C_{P} in fibrous red P (site 2i at 0.04 0.1 0.35) was studied in r2SCAN+rVV10 with HSE06 band edges, where its (−/0) defect level above the top of the valence band equals 1.04 eV and its (−/0) defect level below the bottom of the conduction band equals 1.30 eV.
Within HSE06, Ta_{Mg} in MgZn7Se8 in F-43m, no. 216 (remark: further charges may be stable) is found to have a zero-phonon line for electron capture in charge state +2 of 1.53 eV, a relaxation energy for electron capture in charge state +2 of 0.26 eV, a ⟨ħω⟩ (e⁻ capture, initial q = +2) of 26 meV, a lower limit of the Huang-Rhys parameter for electron capture at q = +2 of 10.0, a classical CC-diagram barrier to nonradiative electron trapping by a defect of charge +2 of 1.57 eV and an emission peak energy for radiative electron capture in charge state +2 of 1.28 eV.
Within r2SCAN, the (001) surface of CaNiSiN in P4/nmm (ending in CaN over Si) is found to have an isotropic surface stress f (tensile positive) of 2.2 N/m.
F_{Te} in YAgTe2 in P-42_1m, no. 113 (in the growth that favours it most) was studied in r2SCAN+rVV10 with HSE06 band edges (remark: further charges may be stable), where its defect formation energy at mid-gap equals 2.22 eV.
V_{Te} in Pr2O2Te in I4/mmm, no. 139 was studied in r2SCAN with HSE06 band edges (remark: further charges may be stable; 4f levels left out), where its (+/2+) defect level above the top of the valence band equals 1.65 eV, its (+/2+) defect level below the bottom of the conduction band equals 0.71 eV, its (0/+) defect level above the top of the valence band equals 2.11 eV and its (0/+) defect level below the bottom of the conduction band equals 0.26 eV.
Within r2SCAN, TiV7O12(001) in P1, no. 1 (outermost layer 2 O, subsurface 2 V) is found to have an E_vac − EF of 3.9 eV.
Within HSE06, Cd_{i} in CdZnTe2 in P-4m2, no. 115 (remark: further charges may be stable) is found to have a (+/2+) defect level above the top of the valence band of 1.24 eV, a (+/2+) defect level below the bottom of the conduction band of 0.58 eV, a (0/+) defect level above the top of the valence band of 1.46 eV and a (0/+) defect level below the bottom of the conduction band of 0.35 eV.
V_{O} in BaWTeO5F2 in P2_1/c, no. 14 (site 4e at 0.29 0.51 0.41) was studied in r2SCAN with HSE06 band edges (remark: further charges may be stable), where its (0/2+) defect level above the top of the valence band equals 2.56 eV and its (0/2+) defect level below the bottom of the conduction band equals 1.97 eV.
Within r2SCAN, a dilute Si impurity in 4H-Ag (remark: it replaces Ag) is found to have a solution energy relative to the elemental solute of 0.78 eV, an E_sol at the solubility limit of 0.78 eV and a solute-induced volume change of -2.9 Å³ per solute atom.
Within DD-RSH-CAM, V_{Se} in Mg5Se4S in Immm, no. 71 (site 4j at 0.5 0 0.3) (remark: further charges may be stable) is found to have a (+/2+) defect level above the top of the valence band of 2.33 eV, a (+/2+) defect level below the bottom of the conduction band of 0.82 eV, a (0/+) defect level above the top of the valence band of 2.49 eV and a (0/+) defect level below the bottom of the conduction band of 0.66 eV.
Sn3GeTe4(100) in P4/mmm, no. 123 (outermost layer Sn2Te2, subsurface SnGeTe2 and, on the other side, outermost layer SnGeTe2, subsurface Sn2Te2) was studied in r2SCAN+rVV10, where its mean surface excess energy per unit area equals 0.42 J/m2 and its azimuthally averaged mean surface stress (tensile > 0) equals 0.5 N/m.
Ag diffusion via vacancies in Ag3(NO3)2(N3) in Cmc2_1, no. 36 (ion charge: 1, path: the easiest) was studied in HSE06 on a learned potential's paths, where its diffusion energy barrier equals 0.29 eV.